Computed values

Calculations on scandium monosilicide (space group #63) (stoichiometric composition) with PBEsol + transition-state theory with r2SCAN vibrations (remark: the same calculation in r2SCAN missed its lab check on diffusion in compounds; a lower path may exist) yield an Ea(Sc, ∥ c, 300 °C) for net transport, non-tracer of 4.51 eV, a log10 of the mass-transport (non-tracer) diffusion coefficient of Sc along the c axis in cm²/s at 100 °C of -61.3, a log10 of the mass-transport (non-tracer) diffusion coefficient of Sc along the c axis in cm²/s at 300 °C of -40.0 and a log10 of the mass-transport (non-tracer) diffusion coefficient of Sc along the c axis in cm²/s at 400 °C of -34.1.